We ran r2SCAN on Ti3Mg5 (Pmmm) and found that its density of states N(E) averaged over approximately EF ± 0.2 eV is 0.645 states/eV per atom, its spin polarization near the Fermi level is 4.21 % and its highest spin moment of any atom is 1.062 μB.
When L12 Ni3Sn (Pm-3m) (-0.8% uniaxial strain along [001]) is calculated with WC, the density of states N(E) averaged over approximately EF ± 0.2 eV is 0.690 states/eV per atom and the ⟨vF⟩ is 1.475 10⁵ m/s.
When LuZn (Pm-3m) (on the lattice of ScZn) is calculated with rev-vdW-DF2, the density of states N(E) averaged over approximately EF ± 0.2 eV is 0.935 states/eV per atom, the ⟨vF⟩ is 3.448 10⁵ m/s, the Voigt–Reuss–Hill shear modulus is 48.10 GPa, the polycrystalline Young's modulus (Hill) is 126.0 GPa, the single-crystal elastic constant C11 is 144.5 GPa and the single-crystal elastic constant C12 is 92.89 GPa.
When W2MoCr (Fm-3m) (on the lattice of V2MoCr) is calculated with PBEsol+SOC, the density of states N(E) averaged over approximately EF ± 0.2 eV is 0.449 states/eV per atom and the highest spin moment of any atom is 0.000 μB.